Sr17ScCu18P18 (01-11) (P-3m1) by DFT-r2SCAN → E_surf 0.98 J m⁻²
Cd3BeTe4 (P-43m) by evGW0 from r2SCAN → minimum direct band gap (evGW0) 2.49 eV
Ca2BiF2 (I4/mmm), (101) surface by DFT-r2SCAN → E_surf 0.53 J m⁻²
BaAgAs (P63/mmc), (10-12) surface by DFT-r2SCAN → IP 3.18 eV
Ca4Sb2Te (I-42d) by G0W0 with spin-orbit coupling → theoretical E_gap 2.15 eV
Na4TeO5 (P-1) by r2SCAN+rVV10 → theoretical E_gap 2.96 eV
TaPd5Be4 (P4/mmm) by DFT-r2SCAN → calculated density 10.30 g/cm³, ΔE vs. competing phases 5 meV per atom, atomisation energy per atom 4.90 eV per atom, electronic density of states at the Fermi level N(E_F) 0.34 per eV per atom
ScTiSn (I4/mmm) by DFT-r2SCAN → mean specific surface energy of the Wulff polyhedron 1.08 J m⁻², area fraction of the dominant facet family in the Wulff shape 61 %, equilibrium crystal shape (ECS) flatness 1.438, elongation of the Wulff polyhedron 1, Wadell sphericity of the Wulff polyhedron 0.87, E_f of a 5 nm nanoparticle -0.369 eV per atom